Simulation summary

r2SCAN+rVV10 predicts that Cu6MnTaTe8 (P-4m2, tetragonal) has a magnitude of the Mn spin magnetic moment with spin-orbit coupling of 3.62 μ_B.

r2SCAN predicts that Fe3Pt12Al (P4/mmm, tetragonal) has a magnitude of the Fe spin magnetic moment with spin-orbit coupling of 3.60 μ_B.

r2SCAN gives KAc2IrO6(O2) (P2/m, monoclinic) a magnitude of the Ir spin magnetic moment with spin-orbit coupling of 0.66 μ_B.

r2SCAN gives Sr2GdIrO6 (P21/c) a magnitude of the Gd spin magnetic moment with spin-orbit coupling of 6.78 μ_B, a magnitude of the Ir spin magnetic moment with spin-orbit coupling of 0.75 μ_B and a total spin magnetization with SOC of 5.20 μB per formula unit.

r2SCAN gives AlIr2O6 (P321, trigonal) a magnitude of the O spin magnetic moment with spin-orbit coupling of 0.08 μ_B.

r2SCAN predicts that LuU4O4S5 (I4/mmm, tetragonal) has a magnitude of the U spin magnetic moment with spin-orbit coupling of 1.71 μ_B and a total spin magnetization with SOC of 0.15 μB per formula unit.

r2SCAN+rVV10 predicts that K2Ag2UTe4 (C2/m, monoclinic) has a magnitude of the U spin magnetic moment with spin-orbit coupling of 2.05 μ_B.

r2SCAN predicts that AcFeN2 (P3_121, trigonal) has a magnitude of the Fe spin magnetic moment with spin-orbit coupling of 2.99 μ_B.

r2SCAN+U gives PaUO4 (I4_1/amd, tetragonal) a magnitude of the Pa spin magnetic moment with spin-orbit coupling of 0.29 μ_B, a magnitude of the U spin magnetic moment with spin-orbit coupling of 2.03 μ_B and a total spin magnetization with SOC of 2.80 μB per formula unit.

r2SCAN+U gives Sr4NiRe2O12 (R-3m, rhombohedral) a magnitude of the Ni spin magnetic moment with spin-orbit coupling of 1.71 μ_B and a total spin magnetization with SOC of 2.00 μB per formula unit.

r2SCAN gives Pb3Gd8O8 (C2/m, monoclinic) a magnitude of the Gd spin magnetic moment with spin-orbit coupling of 6.81 μ_B.

r2SCAN predicts that Ti2CoIr2CuAl2 (P-4m2) has a magnitude of the Co spin magnetic moment with spin-orbit coupling of 1.52 μ_B.

r2SCAN+rVV10 predicts that Li4PaNp3Te8 (R-3m, rhombohedral) has a magnitude of the Pa spin magnetic moment with spin-orbit coupling of 1.20 μ_B, a magnitude of the Np spin magnetic moment with spin-orbit coupling of 3.74 μ_B and a total spin magnetization with SOC of 13.55 μB per formula unit.

r2SCAN predicts that YbPd(CO3)2 (P-1, triclinic) has a magnitude of the Yb spin magnetic moment with spin-orbit coupling of 0.44 μ_B, a magnitude of the Pd spin magnetic moment with spin-orbit coupling of 0.02 μ_B and a total spin magnetization with SOC of 0.48 μB per formula unit.

r2SCAN+rVV10 gives Rb4LiPa3S8 (R-3m, rhombohedral) a magnitude of the Pa spin magnetic moment with spin-orbit coupling of 0.93 μ_B and a total spin magnetization with SOC of 3.75 μB per formula unit.

r2SCAN predicts that Pb2MgNpO8 (Cmmm, orthorhombic) has a magnitude of the Np spin magnetic moment with spin-orbit coupling of 0.93 μ_B.

r2SCAN+rVV10 gives LiUPuS4 (Imma) a magnitude of the U spin magnetic moment with spin-orbit coupling of 1.80 μ_B, a magnitude of the Pu spin magnetic moment with spin-orbit coupling of 4.48 μ_B and a total spin magnetization with SOC of 1.90 μB per formula unit.

r2SCAN+U predicts that TlIn2NpCl6 (C2/m, monoclinic) has a magnitude of the Np spin magnetic moment with spin-orbit coupling of 3.56 μ_B and a total spin magnetization with SOC of 3.88 μB per formula unit.

r2SCAN gives CeCoSb2 (P4/nmm, tetragonal) a magnitude of the Ce spin magnetic moment with spin-orbit coupling of 0.81 μ_B, a magnitude of the Co spin magnetic moment with spin-orbit coupling of 1.43 μ_B and a total spin magnetization with SOC of 0.58 μB per formula unit.

r2SCAN+rVV10 gives Rb3InNp2S6 (C2/m, monoclinic) a magnitude of the Np spin magnetic moment with spin-orbit coupling of 3.46 μ_B and a total spin magnetization with SOC of 7.74 μB per formula unit.

r2SCAN predicts that LiSr3OsO6 (R-3c, rhombohedral) has a magnitude of the Os spin magnetic moment with spin-orbit coupling of 1.30 μ_B.

r2SCAN+U predicts that Sr2MnCrCmO7 (I4mm, tetragonal) has a magnitude of the Mn spin magnetic moment with spin-orbit coupling of 2.85 μ_B, a magnitude of the Cr spin magnetic moment with spin-orbit coupling of 2.16 μ_B, a Cm-site μ_spin magnitude (incl. SO coupling) of 6.46 μ_B and a total spin magnetization with SOC of 7.39 μB per formula unit.

r2SCAN gives TlYbS2 (R-3m, rhombohedral) a magnitude of the Yb spin magnetic moment with spin-orbit coupling of 0.63 μ_B.

r2SCAN+rVV10 gives Cu2MnAlTe4 (I-42m, tetragonal) a magnitude of the Mn spin magnetic moment with spin-orbit coupling of 4.21 μ_B and a total spin magnetization with SOC of 4.07 μB per formula unit.

r2SCAN+U+rVV10 gives KPbCoCl5 (C2/c, monoclinic) a magnitude of the Co spin magnetic moment with spin-orbit coupling of 2.59 μ_B.

r2SCAN+U predicts that SrPuF5 (C2/c, monoclinic) has a magnitude of the Pu spin magnetic moment with spin-orbit coupling of 4.29 μ_B.

r2SCAN predicts that ZrNi4Sb (F-43m, cubic) has a magnitude of the Ni spin magnetic moment with spin-orbit coupling of 0.35 μ_B and a total spin magnetization with SOC of 1.06 μB per formula unit.

r2SCAN predicts that TlZnPdF6 (Imma, orthorhombic) has a magnitude of the Pd spin magnetic moment with spin-orbit coupling of 0.53 μ_B.

r2SCAN gives CuSn(SO4)2 (P-1, triclinic) a magnitude of the Cu spin magnetic moment with spin-orbit coupling of 0.73 μ_B.

r2SCAN+U predicts that FeCrTeO6 (P4_2nm, tetragonal) has a magnitude of the Fe spin magnetic moment with spin-orbit coupling of 4.01 μ_B, a magnitude of the Cr spin magnetic moment with spin-orbit coupling of 2.40 μ_B and a total spin magnetization with SOC of 2.00 μB per formula unit.

r2SCAN+U+rVV10 predicts that Cu2NpI6 (C2/m, monoclinic) has a magnitude of the Np spin magnetic moment with spin-orbit coupling of 3.31 μ_B and a total spin magnetization with SOC of 3.16 μB per formula unit.

r2SCAN+rVV10 gives Tl3NpPu2Te6 (C2/m, monoclinic) a magnitude of the Np spin magnetic moment with spin-orbit coupling of 3.68 μ_B and a magnitude of the Pu spin magnetic moment with spin-orbit coupling of 4.80 μ_B.